First-principles data

H2S adsorbate on the (101) surface of α-cristobalite SiO2 with a single silanol coverage of 4.9 per nm² (not dissociated, surface concentration 0.61E14 cm-2) was studied in rev-vdW-DF2//r²SCAN+rVV10 (remark: the same calculation in r2SCAN+rVV10 missed its lab check), where its Ead (negative values indicate attraction to the surface) equals -0.37 eV. MoOI on Mo(321) was studied in RPBE//rev-vdW-DF2 (remark: the same calculation in rev-vdW-DF2 missed its lab check), where its adsorption energy, with more negative values meaning stronger binding equals -5.96 eV and its formation energy taking Mo(s), HI(g), H2O(g) and H2(g) as the reference states equals -3.26 eV. Within RPBE-D3//r²SCAN+rVV10, SiH4 on an a-HfO2 surface with an OH density of 6.7 nm⁻² (not dissociated, surface concentration 0.84E14 cm-2) (remark: not checked against measurements; one small patch, and a learned potential made the glass) is found to have an Ead (negative values indicate attraction to the surface) of -0.39 eV. Within r²SCAN+rVV10, CO2 on an otherwise clean Pt(111) surface (not dissociated, surface concentration 0.94E14 cm-2) (remark: this method missed its lab check) is found to have an Ead (negative values indicate attraction to the surface) of -0.27 eV.